Simulation summary

formula, symmetry, functional, result
PbGaF5, I4/m, DFT-r2SCAN, number of electrons in occupied 4p states per Ga atom 0.6; barycentre of the filled part of the Ga 4p band referenced to the valence band edge Ev -3.81 eV; number of electrons in occupied 2p states per F atom 5.6; barycentre of the filled part of the F 2p band referenced to the valence band edge Ev -2.26 eV
rubidium protactinium plutonium selenide (Rb2Pa2PuSe6), C2/m, r2SCAN+rVV10, saturation magnetisation μ_0M_s 0.25 T; spin polarization of the density of states at the Fermi level 100 %
Magnéli phase tetravanadium heptoxide, -, r2SCAN+U, electron density-of-states effective mass 2.5 m_e; Nc at room temperature 1e+20 per cm³; E(next same-spin CB) − E(lowest CB) 0.13 eV; energy offset to the CBM of the other spin channel 1.06 eV; hole mass 3.5 m_e; density of states effective mass of holes 2.0 m_e
PuPdIn, P63/mmc, DFT-r2SCAN, D(EF) 0.82 per eV per atom
NaLaNiH6, P3m1, DFT-r2SCAN, hole effective mass mh* in the (001) plane 1.9 m_e; hole mass parallel to the c-axis 2.8 m_e
rubidium lithium cobalt bromide (RbLiCoBr4), P21/m, r2SCAN+U+rVV10, ΔE to next VB (same spin) 0.30 eV
V12PdSn3 intermetallic, Pmmm, DFT-r2SCAN, D(EF) 0.99 per eV per atom
C8H5Cl2NO2S4, P-1, DFT-HSE06, calculated band gap Eg 3.0 eV
BaCuZnSn2 intermetallic, I-4m2, DFT-r2SCAN, L* (CIELAB colour) 78; CIELAB a* -5; b* value -1; C* (CIELAB color) 5
Ba2ScZn3Sn4, P-4m2, DFT-r2SCAN, imaginary part of the interband dielectric function at 3 eV 17; imaginary part of the interband dielectric function at 5 eV 5.4
Au2RhIn intermetallic, P4/mmm, DFT-r2SCAN, number of electrons in occupied 5p states per In atom 2.1; EF-referenced center of mass of the occupied In 5p partial DOS -4.36 eV
ZnMoF5, P21/c, r2SCAN+U, NV (300 K) 8.3e+20 per cm³; ΔE to next VB (same spin) 0.00 eV; ΔE to VB top of opposite spin 2.35 eV
Fe3(BO3)2, Pnnm, r2SCAN+U, electron density-of-states effective mass 1.2 m_e; Nc at room temperature 3.3e+19 per cm³; E(next same-spin CB) − E(lowest CB) 0.57 eV; hole mass 13 m_e; density of states effective mass of holes 9.3 m_e; NV (300 K) 7.1e+20 per cm³
titanium palladium platinum germanide (Ti2PdPtGe2), Pm, DFT-r2SCAN, ⟨q_Bader⟩(Ti) 1.56 e; ⟨q_Bader⟩(Pd) -1.24 e; ⟨q_Bader⟩(Pt) -1.64 e; ⟨q_Bader⟩(Ge) -0.12 e
C13H16ClNOS, P-1, DFT-HSE06, calculated minimum direct energy gap 4.45 eV; calculated band gap with SOC 4.45 eV
W3Se2S4, P-6m2, r2SCAN+rVV10, D_calc 7.93 g/cm3